compound, space group, theory, volume [Å³/atom]
LaSmTa2O8, P2, DFT-r2SCAN, 13.3